Simulation summary

TiI4* dissociation to TiI3* + I* on the TiN(100) surface exposing both N and Ti
functional: rev-vdW-DF2
remark: DFT didn't follow the whole path
Ti-I distance in the transition state (breaking bond): 2.71 Å
magnitude of the transition state's imaginary frequency (rigid slab): 25 cm-1
net Bader charge on the adsorbate in the transition state: -0.73 e
zero-point correction to the forward barrier: 0.00 eV